DFT results

SrMgHf2S6 [C2/m, no. 12] by DFT (r2SCAN) -> rigidity modulus 28 GPa, Young's modulus (Y) 69 GPa
RbCuAu4 [P-6m2, no. 187] by DFT (r2SCAN) -> rigidity modulus 22 GPa, Young's modulus (Y) 61 GPa